Computed values

When the reaction N-H* + Ru(EtCp)(dmpd) → N-Ru(dmpd)* + EtCpH (Ru(EtCp)(dmpd) = (2,4-dimethylpentadienyl)(ethylcyclopentadienyl)ruthenium) at a full inhibitor layer of acetylacetone (enol) (bound by Hacac + NH2* → C5H7O2* + NH3; 3.4 per nm²) on amorphous Si3N4 with 4.3 NH2 and 4.3 NH per nm² (1.16 nm² cell, gas at 10 Pa) is calculated with transition-state theory on r2SCAN+rVV10 (remark: not checked against measurements; from a constrained structure, not a true saddle; its edge-sharing tetrahedra may be unusually reactive; one patch of a glass that a learned potential made; the slab has a lower form; with estimated vibrations), the log10 of the first-order pre-exponential factor for reaction of the adsorbed species in s⁻¹ at 250 °C is 12.4 and the log k (base 10, k in s⁻¹) for the surface reaction from the adsorbed state at 250 °C is -77.8.
When the reaction O-H* + Hf(MeCp)2Me(OMe) → O-Hf(MeCp)2Me* + MeOH (Hf(MeCp)2Me(OMe) = methoxo(methyl)bis(methylcyclopentadienyl)hafnium) at a full inhibitor layer of trimethoxy(propyl)silane (bound by Si(nPr)(OMe)3 + H* → SiC5H13O2* + CH4O; 2.5 per nm²) on a-HfO₂ (6.7 OH/nm²) (1.19 nm² supercell, gas pressure 10 Pa) is calculated with transition-state theory on r2SCAN+rVV10 (remark: not checked against measurements; a structure isn't fully relaxed; from a constrained structure, not a true saddle; one patch of a glass that a learned potential made; with estimated vibrations), the log10 of the first-order pre-exponential factor for reaction of the adsorbed species in s⁻¹ at 250 °C is 10.8 and the log k (base 10, k in s⁻¹) for the surface reaction from the adsorbed state at 250 °C is -33.8.
When the reaction [C4H9S]* + AlEt3 → Et* + [C4H9S]AlEt2 (AlEt3 = triethylaluminium) at a full inhibitor layer of butanethiol (bound by BuSH → C4H9S* + ½ H2; 5.9 per nm²) on pristine Mo(110) (1.54 nm² supercell, gas pressure 10 Pa) is calculated with transition-state theory on r2SCAN+rVV10 (remark: not checked against measurements; from a constrained structure, not a true saddle; with estimated vibrations), the log10 of the first-order pre-exponential factor for reaction of the adsorbed species in s⁻¹ at 250 °C is 10.7 and the log k (base 10, k in s⁻¹) for the surface reaction from the adsorbed state at 250 °C is -24.5.
We ran transition-state theory on r2SCAN+rVV10 on the reaction Hf(NMe2)4 → Hf(NMe2)3* + NMe2* (Hf(NMe2)4 = tetrakis(dimethylamido)hafnium) at a full inhibitor layer of (dimethylamino)dimethyl(octyl)silane (bound by SiMe2(nOct)(NMe2) → SiC12H28N* + ½ H2; 1.3 per nm²) on pristine Cu(111) (1.48 nm² supercell, gas pressure 10 Pa) (remark: not checked against measurements; an unconfirmed saddle; the inhibitors move aside, over an unknown barrier; with estimated vibrations) and found that its log10 of the first-order pre-exponential factor for reaction of the adsorbed species in s⁻¹ at 250 °C is 9.9 and its log k (base 10, k in s⁻¹) for the surface reaction from the adsorbed state at 250 °C is -1.2.
We ran transition-state theory on r2SCAN+rVV10 on the reaction imidazole → C3H3N2* + H* (by C-H scission) on pristine W(110) (1.13 nm² supercell, gas pressure 10 Pa) (remark: this method missed its lab check on sticking probabilities; a lower path may exist) and found that its log10 of the first-order pre-exponential factor for reaction of the adsorbed species in s⁻¹ at 250 °C is 13.4 and its log k (base 10, k in s⁻¹) for the surface reaction from the adsorbed state at 250 °C is 4.8.
We ran transition-state theory on r2SCAN+rVV10 on the reaction HfCl4 → HfCl3* + Cl* at a full inhibitor layer of ethanol (bound by EtOH → C2H5O* + ½ H2; 5.7 per nm²) on bare Ru(0001) (1.57 nm² cell, gas at 10 Pa) (remark: not checked against measurements; a higher saddle may lie on the way; from a constrained structure, not a true saddle; the inhibitors move aside, over an unknown barrier; the top may be a constrained point on the way into the layer; with estimated vibrations) and found that its log10 of the first-order pre-exponential factor for reaction of the adsorbed species in s⁻¹ at 250 °C is 12.1 and its log k (base 10, k in s⁻¹) for the surface reaction from the adsorbed state at 250 °C is 8.2.
When the reaction [C5H4N]* + MoO2Cl2 → Cl* + [C5H4N]MoO2Cl* at a full inhibitor layer of pyridine (bound by pyridine → C5H4N* + ½ H2; 4.5 per nm²) on pristine TiN(100) (1.78 nm² supercell, gas pressure 10 Pa) is calculated with transition-state theory on r2SCAN+rVV10 (remark: not checked against measurements; from a constrained structure, not a true saddle; the adsorbed precursor is ionized, so this holds only at about one per cell; the top may be a constrained point on the way into the layer; with estimated vibrations), the log10 of the first-order pre-exponential factor for reaction of the adsorbed species in s⁻¹ at 400 °C is 11.6 and the log k (base 10, k in s⁻¹) for the surface reaction from the adsorbed state at 400 °C is -4.2.
We ran transition-state theory on r2SCAN+rVV10 on the reaction Ru(dmpd)2 → C14H21Ru* + H* (by C-H scission; Ru(dmpd)2 = bis(2,4-dimethylpentadienyl)ruthenium) on amorphous WO₃, OH coverage 4.1 nm⁻² (native WOx model) (1.46 nm² supercell, gas pressure 10 Pa) (remark: this method missed its lab check on sticking probabilities; a higher saddle may lie on the way; an unconfirmed saddle; an upper limit; one patch of a glass that a learned potential made; with estimated vibrations) and found that its log10 of the first-order pre-exponential factor for reaction of the adsorbed species in s⁻¹ at 250 °C is 13.1 and its log k (base 10, k in s⁻¹) for the surface reaction from the adsorbed state at 250 °C is -5.1.